Simulation summary

PbSn2SSe2 in P-3m1, no. 164, (11-20) plane strained biaxially by -3.6% | PET-OMat-S (machine-learned potential) | energy difference ΔE with respect to the unstrained lattice: 19.85 meV per atom | ⟨σ_∥⟩ (tension positive): -3.367 GPa
2H-tungsten diselenide in P6_3/mmc, no. 194, P = 3 GPa | HSE06 | computed energy band gap: 1.1 eV [observed: WSe2 (P63/mmc) at ambient pressure: band gap = 1.22 eV (indirect)]
CO2 in P3121, at 5 GPa | PBEsol0 | computed energy band gap: 9.1 eV
Si5Ge3 in P-43m, no. 215, P = 1.5 GPa | GFN1-xTB (tight binding) (remark: without LO-TO splitting) | highest phonon wavenumber at q = 0 (without LO–TO splitting): 427 1/cm
Fe2Ni5 in R-3m, no. 166, (11-20) plane strained biaxially by +1.5% | MACE-MPA-0 (machine-learned potential) | volume: 12 A^3/atom
SrCoOS in Pmmm, at 2 GPa | PBE | computed energy band gap: 0.0 eV
CuAl in P-6m2, no. 187, uniaxial [0001] strain of -1.5% | PBE | lowest optical-branch frequency at the BZ center (negative for an imaginary mode): 179.4 1/cm
Mg3Au in P6_3/mmc, no. 194 | r²SCAN | ΔH_f: -0.4 eV/atom
TlGaSeTe, 2D sheet | HSE06@PBE (remark: doubtful) | electron affinity χ: 3.6 eV
tantalum phosphide in I4_1md, no. 109 | PBE | volume: 16 A^3/atom
ZrTaC2 in P4/mmm, no. 123 | PET-MAD-S 1.6 (machine-learned potential) | ΔH_f: -0.9 eV/atom
SnSSe, 2D sheet, same cell size and shape as TiSSe | PBEsol (remark: doubtful) | electron affinity χ: 4.9 eV